Simulation summary

[HSE06] cubic diamond (C), O(C)-O(C) associate, ground-state configuration in each charge state: double donor level (+2/+1) above Ev = 1.60 eV, rate of change with pressure of ET − EV for the (+2/+1) level = 10 meV/GPa, d(EC − ET)/dp, +2/+1 level = -4 meV/GPa
[HSE06] monoclinic HfO2 (P21/c), interstitial Mo, net spin 1 μB at charge +1 and 0 μB at charge 0 (remark: the spin is unsure): donor level (+1/0) above Ev = 4.41 eV, donor level (+1/0) below Ec = 1.31 eV
[dielectric-dependent range-separated hybrid r2SCAN] interstitial Ni inside the layer in free-standing monolayer 1T-SnS2 (remark: the same atoms are lower as another defect; a charge between them is left out, and may be lower; such values missed their lab check): transition level (+2/0) above Ev = 1.14 eV, transition level (+2/0) below Ec = 2.44 eV, vacuum-referenced (+2/0) charge transition level = -6.88 eV
[r²SCAN] tetragonal GeO2, Cu(Ge), ground-state configuration in each charge state (remark: not checked against measurements): double acceptor level (-1/-2) above Ev = 2.15 eV, rate of change with pressure of ET − EV for the (-1/-2) level = 35 meV/GPa, d(EC − ET)/dp, -1/-2 level = 16 meV/GPa